Calculated properties

At the N12 level, neutral v_Ag (next to 2 Zn) in Ca2Ag5Zn2 (space group P4/mmm) (36-atom supercell) shows a density of states within about 0.4 eV of the Fermi energy of 0.406 states/eV per atom.
According to DFT-PBEsol, a LaZnNiGe2(100) slab (space group I-4m2) (8.3 Å thick) has an electron work function of 3.91 eV.
According to MS-B86bl, Ir4PtAl5 (space group P4/mmm) has a density of states within about 0.2 eV of the Fermi energy of 0.185 states/eV per atom.
At the optB88-vdW level, a LaPtInGa2(100) slab (space group P4/nmm) (8.8 Å thick) (remark: doubtful: it includes the strain energy of another functional's geometry) shows a surface energy of 1.03 J m⁻².
At the DFT-r2SCAN level, a neutral Sr-on-Rh antisite (site 3 of 3) in Sr2YRh4Sb3 (space group P-4m2) (30-atom cell) (remark: doubtful: the average over energy may be far from the value at the Fermi level itself, and can even change the other way) shows a density of states within about 0.4 eV of the Fermi energy of 0.551 states/eV per atom.
According to r2SCAN+rVV10, neutral Se_W (site 1 of 2) in Ta2W2S3Se5 (space group P3m1) (48-atom cell, chemical potentials of the pure elements) has a formation energy of 5.03 eV.
At the PET-OMAD-S (machine-learned potential) level, ZrPtGa (space group P-62m) shows a ΔHf of -1.01 eV atom⁻¹.
According to DFT-PBEsol, NbNiSi (space group Imma) has a density of states within about 0.4 eV of the Fermi energy of 0.648 states/eV per atom.
According to AM05, a Hg2Zn3Se3Te2(11-20) slab (space group R3m) (6.3 Å thick) (remark: doubtful: it includes the strain energy of another functional's geometry) has a surface energy of 0.26 J m⁻².
At the rVV10 level, a free-standing 2D crystal of HfZr3Se8 (space group R-3m) (3-layer) shows a valence band maximum below the vacuum level of 5.70 eV.
According to rSCAN, a chalcopyrite copper gallium selenide(110) slab (space group I-42d) (5.9 Å thick) (remark: doubtful: it includes the strain energy of another functional's geometry) has a surface energy of 0.40 J m⁻².
According to DFT-r2SCAN, S substituting for P (site 2 of 3) in Al5P3As2 (space group Cm) (1 in 15) has a unit cell dimension a of 13.01 angstrom, a lattice parameter b of 3.930 angstrom, a lattice constant c of 9.607 angstrom, an average bond length at the dopant site (4 nearest neighbors) of 2.448 angstrom and a relative change in volume per atom of -0.368 %.